{"compound": "Sb-site-doped AlSb (F-43m) with 2.7×10²⁰ O atoms per cm³ (1.56% of that sublattice)", "system": "neutral dopants in periodic images, cell of undoped host at r2SCAN+rVV10, 3m, no SOC", "method": "TASK on r²SCAN geometries", "remark": "not checked against measurements", "calculated average minority-spin in-gap impurity band energy relative to the VBM [eV]": 1.63, "calculated E_min − E_V for the minority-spin impurity band in the band gap [eV]": 1.28, "calculated minority-spin in-gap impurity band maximum above the valence band edge [eV]": 1.79, "occupancy of the minority-spin in-gap impurity band [%]": 0.0, "O contribution to the minority-spin impurity band in the band gap [%]": 8, "weight on the first coordination shell of O of the minority-spin impurity band (IB) within the bandgap [%]": 24}
{"compound": "carbon-doped GaAlAs2 (P-4m2) with [C_Al] = 1.4×10²¹ cm⁻³ (12.5% of that sublattice)", "system": "neutral dopants arranged periodically in an ordered alloy, fixed undoped r2SCAN cell, without spin-orbit interaction", "method": "HSE06 on r²SCAN geometries", "remark": "not checked against measurements", "calculated average minority-spin in-gap impurity band energy relative to the VBM [eV]": 1.65, "calculated E_min − E_V for the minority-spin impurity band in the band gap [eV]": 1.03, "calculated minority-spin in-gap impurity band maximum above the valence band edge [eV]": 1.81, "occupancy of the minority-spin in-gap impurity band [%]": 25, "C contribution to the minority-spin impurity band in the band gap [%]": 20, "weight on the first coordination shell of C of the minority-spin impurity band (IB) within the bandgap [%]": 36}
{"compound": "As-site-doped AlAs (F-43m) with 6.8×10²⁰ O atoms per cm³ (3.12% of that sublattice)", "system": "periodic dopant array, charge state q = 0, cell fixed to the undoped r2SCAN lattice, local symmetry 3m, no SOC", "method": "HSE06 on r²SCAN geometries", "remark": "not checked against measurements", "calculated average minority-spin in-gap impurity band energy relative to the VBM [eV]": 2.09, "calculated E_min − E_V for the minority-spin impurity band in the band gap [eV]": 1.63, "calculated minority-spin in-gap impurity band maximum above the valence band edge [eV]": 2.17, "occupancy of the minority-spin in-gap impurity band [%]": 0.0, "O contribution to the minority-spin impurity band in the band gap [%]": 10, "weight on the first coordination shell of O of the minority-spin impurity band (IB) within the bandgap [%]": 31}